Calculated properties

r2SCAN meta-GGA predicts that Ti4NiCu (space group P4/mmm) has an electronic DOS in a window of about ±0.4 eV centered on the Fermi energy of 0.721 states/eV per atom.